gas-phase reaction CoO₂⁻ → CoO⁻ + O | ωB97M-V//ωB97X-D3(BJ) (remark: not checked against measurements; a ground state's spin is unsure) | fragmentation energy at 0 K 5.00 eV
gas-phase dissociation AuCl(CNMe)⁻ → Au(CNMe)⁻ (as loosely held pieces) + Cl, CNMe: methyl isocyanide | ωB97M-V//ωB97X-D3(BJ) (remark: not checked against measurements; unsure, as CCSD(T) disagrees) | fragmentation energy at 0 K 3.77 eV
the gas-phase dissociation MoCl5(SH)⁺ (rearranged) → MoCl4(SH) + Cl⁺ | ωB97M-V//ωB97X-D3(BJ) (remark: not checked against measurements) | fragmentation energy at 0 K 6.24 eV
the gas-phase dissociation Ti(iPr)Cl3⁺ → TiCl3⁺ + iPr | ωB97M-V//ωB97X-D3(BJ) (remark: not checked against measurements) | fragmentation energy at 0 K 2.19 eV
dissociation of gaseous C₂H₅⁻ into CH₃ and CH₂⁻, parent molecule: ethyl radical | ωB97M-V//ωB97X-D3(BJ) (remark: not checked against measurements; more diffuse functions might bind the anion more; the ion is at best metastable) | fragmentation energy at 0 K 3.38 eV
(SiCl₃)₂O⁺(g) → SiCl₃OSiCl₂⁺(g, rearranged) + Cl(g), parent molecule: hexachlorodisiloxane | ωB97M-V//ωB97X-D3(BJ) (remark: not checked against measurements) | fragmentation energy at 0 K 1.04 eV
gas-phase dissociation Ag(MeCp)⁺ (rearranged) → Ag⁺ + MeCp | ωB97M-V//ωB97X-D3(BJ) (remark: not checked against measurements) | fragmentation energy at 0 K 1.91 eV
gas-phase dissociation iPrNH2⁺ → iPr + NH2⁺, parent molecule: isopropylamine | ωB97M-V//ωB97X-D3(BJ) (remark: not checked against measurements) | fragmentation energy at 0 K 6.08 eV
the gas-phase dissociation Zr(CF3)(OMe)3⁻ → Zr(CF3)(OMe)2⁻ (rearranged) + OCH3 | ωB97M-V//ωB97X-D3(BJ) (remark: not checked against measurements) | fragmentation energy at 0 K 2.19 eV
the gas-phase dissociation SnCl2(OMe)⁺ → SnCl2 + OCH3⁺ (rearranged) | ωB97M-V//ωB97X-D3(BJ) (remark: not checked against measurements) | fragmentation energy at 0 K 0.11 eV
F⁺ elimination from SnF₃(NH₂)⁺ in vacuum to yield SnF₂(NH₂) | ωB97M-V//ωB97X-D3(BJ) (remark: not checked against measurements) | fragmentation energy at 0 K 11.59 eV
gas-phase reaction PCl₅⁻ → PCl₄⁻ + Cl | ωB97M-V//ωB97X-D3(BJ) (remark: not checked against measurements) | fragmentation energy at 0 K 1.46 eV
gas-phase dissociation RuCpMe(CO)⁻ → RuMe(CO) + Cp⁻ | ωB97M-V//ωB97X-D3(BJ) (remark: not checked against measurements) | fragmentation energy at 0 K 3.30 eV
the gas-phase dissociation InS⁻ → In⁻ + S | ωB97M-V//ωB97X-D3(BJ) (remark: not checked against measurements; an atom's spin-orbit lowering may be too small) | fragmentation energy at 0 K 5.42 eV
gas-phase dissociation AlMeEt⁺ → AlMe + C2H5⁺ | ωB97M-V//ωB97X-D3(BJ) (remark: not checked against measurements) | fragmentation energy at 0 K 3.56 eV
gas-phase reaction HOI⁻ → OH⁻ + I | ωB97M-V//ωB97X-D3(BJ) (remark: not checked against measurements) | fragmentation energy at 0 K 1.84 eV